1. amorphous-phase InGaZnO4, O atom (neighbours Ga at 1.90 Å (which has 4 O), In at 2.13 Å (5 O), In at 2.14 Å (5 O); 2.67 Å from the defect) at an O vacancy (charge 0; the missing O was bonded to 1 In, 1 Ga and 1 Zn; nearest metals In at 1.8 Å, Zn at 1.9 Å, Ga at 2.3 Å, In at 2.9 Å and In at 3.5 Å): DFT-r2SCAN (remark: not checked against measurements; a learned potential made the glass; with the core hole its sign may differ) initial-state O 1s core-level binding energy shift relative to the O average in the defect-free film 0.46 eV, ΔEB(O 1s, initial state) with respect to the same site in the defect-free cell 0.58 eV
2. thermal ALD of Mo on Mo(110) using MoO2Br2 and Al(CH3)3, doses: 10 Pa for 2 s then 100 Pa for 10 s, with 5 s purges: a mean-field microkinetic model on optB88-vdW//rev-vdW-DF2 (worse than guessing on published processes) (remark: this model missed its lab check; saturation is unsure, as dense layers rebuild the surface; no growth of Mo, with solid C favoured; that may be false, as this functional puts deposition too far uphill) net Mo GPC at 100 °C 0.00 atoms/nm², net Mo GPC at 200 °C 0.00 atoms/nm²
3. klockmannite CuSe [P63/mmc], geometry optimized at the r²SCAN level: PBEsol + Boltzmann transport with a constant relaxation time (remark: the same calculation in r2SCAN missed its lab check on Hall coefficients for a constant mean free path; so anisotropic that a polycrystal's value can lie far from the mean) low-field ordinary Hall constant at 295 K for a field applied along the a direction (positive if hole-like) 4.45 ×10⁻¹⁰ m³/C, ordinary part of the weak-field Hall coefficient at 295 K for H//c (RH < 0 if electron-like) 7.48 ×10⁻¹⁰ m³/C, low-field ordinary Hall constant at 295 K, averaged over field directions (positive if hole-like) 5.46 ×10⁻¹⁰ m³/C
4. clean (001) surface of silicon with 2×1 periodicity, reaction SiHCl3(g) → SiCl3* + H* (dissociative adsorption) at the two atoms of one dimer (bare Ge and bare Ge), 2.36 nm² simulation cell: transition-state theory on rev-vdW-DF2//r2SCAN+rVV10 (remark: r2SCAN+rVV10 missed its lab check on barriers) log10(k/s⁻¹) from the adsorbed state at 800 °C 9.0, log10(k/s⁻¹) from the adsorbed state at 1000 °C 9.4
5. single Mg-for-Co substitution 3.0 Å under the mixed Co–Si termination of CoSi(100): rev-vdW-DF2 (remark: this method missed its lab check on pure metals; the clean slab may be magnetic) E_sub (Mg from Mg(s), Co to FM Co(s)) 1.81 eV
6. O_i in a-Ga-Zn-O (Ga:Zn = 1:1), site forming a peroxide in charge state 0, one O bonded to Ga (1.91 Å) and Zn (2.00 Å), the other to Ga (1.89 Å) and Zn (2.32 Å): DD-PBE0 (remark: a learned potential made the glass; not checked against measurements, and a related check on crystals missed; a single hole may be bound too weakly; one site in one model; a lower form of another sort isn't counted) effective correlation energy U -1.22 eV
7. (0001) face of ruthenium with 25% of its hcp hollows filled by oxygen in a 2×2 superstructure, Cl atom (bonded to 3 Ru of the surface) of reacted TiCl4 (split into Cl3Ti (on O and Ru) and Cl (on Ru)), coverage 0.99 × 10¹⁴ cm⁻²: r2SCAN ΔSCF on r2SCAN+rVV10 geometries (remark: not checked against measurements; other products may be lower) BE(Cl 2p3/2) + Φ(adsorbate-free surface) − BE(Cl 2p3/2, Cl bonded to Ti in TiCl4 gas) -2.06 eV, initial-state part of BE(Cl 2p3/2) + Φ(adsorbate-free surface) − BE(2p3/2 of Ti-bonded Cl in TiCl4 gas) 0.76 eV, screening term in ΔEB(Cl 2p3/2) relative to Ti-bound Cl in TiCl4(g), with the adsorbate-free work function φ added to the Fermi-referenced EB -2.82 eV
8. Se-substitutional S in freestanding ML 1T-ZrSe2: rev-vdW-DF2 (remark: not checked against measurements) formation energy when neutral (from α-S and solid Se) -0.42 eV
9. Cr-doped wurtzite AlN with Cr on 8.33% of cation sites, zero pressure, one Al44Cr4N48 SQS: DFT-r2SCAN (remark: the same calculation in r2SCAN+rVV10 missed its lab check; the cell is held, and may deform if free) high-frequency dielectric constant perpendicular to the c axis 4.72, ion-clamped dielectric constant parallel to c 5.01
10. Ir(111), with a quarter layer of O in fcc hollows (2×2), Al atom (bonded to O and 2 C, and to O of the surface) of intact adsorbed AlMe2(OiPr), coverage 0.98 per nm²: PBEsol ΔSCF on r2SCAN+rVV10 geometries (remark: not checked against measurements; at best metastable, as a reacted form is lower) core-level Al 2p3/2 binding-energy shift (relative to Al bonded to O and 2 C in gaseous AlMe2(OiPr), after adding the adsorbate-free surface's work function) -1.33 eV
11. the gas-phase reaction SnMe4 + H2S → SnMe3(SH) + CH4: ωB97M(2)//PBE0-D3(BJ) (remark: not checked against measurements; the barrier from the reactants' complex may be much higher) ΔH‡ (298 K), one step, relative to separated reactants 157.0 kJ/mol
12. monoclinic HfO2, O-site N, 3-coordinate O site, mean O–Hf bond length 2.08 Å, spin-only moments 1 μB (charge +2) and 0 μB (charge +1), charge +1 in a higher-lying local minimum: HISS (remark: it has rearranged away from the named sites; one charge is never the lowest (negative U); such values missed their lab check) vertical emission energy for radiative electron capture at charge state +2 2.47 eV, E_opt (vertical), electron photoionization to the conduction band from charge +1 5.63 eV
13. TiN(111) surface with a full O monolayer at bulk-continuation N sites, one in three O present as O-H, reaction O-H* + HfCp2Me2 → O-Hf(C5H5)2Me* + CH4 (HfCp2Me2 = bis(cyclopentadienyl)dimethylhafnium), 0.93 nm² periodic slab model: RPBE//r2SCAN+rVV10 (remark: not checked against measurements) overall energy change of reaction from isolated reactants to isolated products -0.31 eV
14. monoclinic (P21/c) HfO2 with In on 6.25% of the cation sites and Nb on 6.25% of the cation sites, stress-free, one quasi-random Hf28In2Nb2O64 cell: DFT (LDA) (remark: not checked against measurements) ΔE vs. Pca2_1 -41.3 meV per formula unit
15. Si(100)-(2×1), with one H on each dimer atom, reaction Si-H* + Mo(PhEt)2 → Si-Mo(PhEt)(PhEt·H)* (Mo(PhEt)2 = bis(ethylbenzene)molybdenum), 1.18 nm² cell: optB88-vdW//r2SCAN+rVV10 (remark: r2SCAN+rVV10 missed its lab check on barriers; a lower path may exist; an electron probably moves on adsorption; crowded by its periodic images; the saddle may be that of another motion) ETS − EIS, with the adsorbed state as initial state (IS) 1.38 eV
16. (101) surface of α-cristobalite SiO2 with 4.9 Q³ silanols/nm², band of the symmetric C-H stretch of CH3 bonded to C (one mode per cell) at the reacting site after the step O-H* + Ru(EtCp)(dmpd) → O-Ru(EtCp)* + Hdmpd (dmpd = 2,4-dimethylpentadienyl), slab model with a cell area of 1.6 nm²: rev-vdW-DF2 (remark: not checked against measurements; the product may have lower forms) infrared intensity per cell for polarization perpendicular to the surface 1.1 km/mol